{"formula": "one Ar atom on free-standing monolayer 1H-MoS2 with two S vacancies, one in each face and as close as they can be", "case": "at the transition state for passing through", "xc": "r²SCAN+rVV10", "remark": "bonds of the sheet break open; new bonds form within the sheet; within the noise", "imaginary frequency along the path in the rigid-sheet approximation [cm-1]": 55}